Calculated properties

BiPdS [#198] by r2SCAN -> cell volume per atom 21 Å³/atom
Zr2NbMoC4 [#160] by r2SCAN -> cell volume per atom 12 Å³/atom